DFT results

According to r2SCAN+rVV10, RbCsO (F-43m) has a calculated band gap of 1.91 eV. According to HSE06, lithium orthosilicate (I-42m) has a calculated band gap of 7.26 eV. At the PBE level, SnRb2Si2O7 (R-3m) shows a calculated band gap of 3.29 eV. At the PBE level, Al8Pd4Ce (I4/mmm) shows a calculated band gap of 0.00 eV.